At the DFT (PBEsol) level, Co3PtSi4 (No. 146) shows a volume of 11.5 Å³/atom. At the r2SCAN+D3(BJ) level, Pt3S4SeTe (No. 8) shows a mean distance from Te to its 3 nearest neighbours of 2.626 Å and a mean distance from Se to its 3 nearest neighbours of 2.515 Å. At the Stillinger-Weber (force field) level, Hg7S2Se2Te3 (No. 160) shows a shear modulus (Hill average) of 16.35 GPa, a Young's modulus (Hill average) of 44.17 GPa, an elastic constant C11 of 70.86 GPa, an elastic constant C12 of 38.18 GPa, an elastic constant C13 of 36.79 GPa and an elastic constant C33 of 79.41 GPa. According to BEEF-vdW, S2Se4Ti3 (No. 156) (biaxially strained by +1% in the (0001) plane) has a calculated band gap of 0.00 eV. At the G0W0+BSE level, Bi2F8Hg (No. 12) shows a binding energy of the lowest direct exciton of 1.766 eV and a refractive index at 589 nm with excitons of 1.722. According to HSE06 hybrid DFT, Ag2Cl6CsRh (No. 148) has a calculated band gap of 3.14 eV. At the DFT (PBEsol) level, MgSTe3Zn3 (No. 38) shows a hole mass (harmonic mean over directions) of 0.231 m_e, a shear modulus (Hill average) of 19.61 GPa, a Young's modulus (Hill average) of 51.89 GPa, a Poisson's ratio (Hill average) of 0.323 and a longitudinal speed of sound in a polycrystal of 3.905 km/s. At the r2SCAN meta-GGA level, TaVPd10 (C2/m) (on the lattice of HfTaPd10) shows a lowest optical phonon at the zone centre (negative if imaginary) of 64.50 cm⁻¹. At the r2SCAN meta-GGA level, As2BiCsZn4 (No. 123) (at 1 gigapascals) shows a lattice constant a of 4.235 Å, a lattice constant c of 11.01 Å, a density of 6.334 g/cm³, a mean distance to the nearest neighbour of 2.705 Å, a shortest distance from Cs to its first shell of neighbours of 3.758 Å and a longest distance from Cs to its first shell of neighbours of 4.235 Å. According to HSE06 hybrid DFT, Al3As2InN2 (No. 156) has a volume of 17.3 Å³/atom. At the PET-OMat-S (machine-learned potential) level, C7Si4Ti3 (No. 160) (biaxially strained by -2% in the (10-10) plane) shows an energy relative to the unstrained cell of 11.64 meV/atom and a mean in-plane stress, positive in tension of -8.182 GPa. At the HSE06 hybrid DFT level, InN3Sc2 (No. 47) shows a volume of 11.7 Å³/atom.